Li5ReO6 (C2/m) by r2SCAN → C44 54.0 GPa, C55 58.9 GPa, C66 77.6 GPa, C15 27.1 GPa, C25 -14.2 GPa, C35 3.4 GPa
TiVSi (I4/mmm) by r2SCAN → cell volume per atom 14 Å³ per atom
Mg5In2Sn2 (C2/m) by r2SCAN → mean atoms-in-molecules (AIM) charge on Mg 1.40 e, mean atoms-in-molecules (AIM) charge on In -1.14 e, mean atoms-in-molecules (AIM) charge on Sn -2.36 e
LaMgAl (P6_3/mmc) by r2SCAN → spectral extent of optical hyperbolicity 0.00 eV, average interband ε₂ between 800 and 2500 nm 25
RbNaCeO3 (P2_1/m) by HSE06 → computed minimum direct band gap 4.20 eV, computed band gap with SOC 4.07 eV
SrRh2O4 (Pmmn) by r2SCAN → ΔE_hull 5 meV atom⁻¹, crystal binding energy relative to isolated atoms 5.03 eV/atom, mass per unit volume 6.33 g/cm3
Rb2NaCo(CN)6 (P2_1/c) by r2SCAN → ΔE_hull 46 meV atom⁻¹, crystal binding energy relative to isolated atoms 5.34 eV/atom, mass per unit volume 2.36 g/cm3
Mg2CrTi3S8 (R-3m) by r2SCAN → volume scaling exponent of the magnetic moment 0.32, bulk modulus (K) 82.5 GPa
ZrPdPt4 (C2/m) by r2SCAN → Drude plasma energy ħΩ_p 4.65 eV, Fermi velocity v_F (rms) 4.87 ×10⁵ m/s, λ × ρ_0 12.3 ×10⁻¹⁶ Ω m², minimum plasma frequency 4.19 eV, Drude plasma energy (maximum over directions) 5.31 eV, electrical resistivity times electron mean free path (ρ·λ) for transport along the best axis 10.4 ×10⁻¹⁶ Ω m²
LaNiZn3 (Cmcm) by r2SCAN (remark: metallic, and in good metals electrons carry most of the heat) → bulk/shear modulus ratio 4.46, speed of sound (longitudinal) 3.82 km/s, shear wave velocity 1.59 km/s, v_m 1.80 km/s, Debye temperature θ_D 204 K, minimum lattice thermal conductivity κ_min 0.56 W/m·K
Ti3VC3 (Cmcm) by r2SCAN → DOS at the Fermi level 0.27 per eV per atom
C8H4ClNO2 (Pna21) by HSE06 → computed minimum direct band gap 2.63 eV, computed band gap with SOC 2.63 eV
CaCu2F8 (I422) by r2SCAN → electron effective mass for density of states calculations 7.3 m0, N_C (300 K) 5e+20 cm^-3, E_CB2 − E_CB1 0.06 eV, effective mass of holes 7.2 m0, DOS effective mass m*_DOS (holes) 11 m0, hole effective density of states (Nv) at 300 K 9.8e+20 cm^-3
C9H10N2O5 (P-1) by r²SCAN+rVV10 → energy spacing of the two uppermost valence bands 0.01 eV
Rb5TaTl2As4 (Pnma) by r²SCAN+rVV10 → mean atoms-in-molecules (AIM) charge on Rb 0.75 e, mean atoms-in-molecules (AIM) charge on Ta 1.37 e, mean atoms-in-molecules (AIM) charge on Tl 0.00 e, mean atoms-in-molecules (AIM) charge on As -1.28 e
TiRuO4 (Cmmm) by r2SCAN → volume scaling exponent of the magnetic moment 0.28, bulk modulus (K) 249 GPa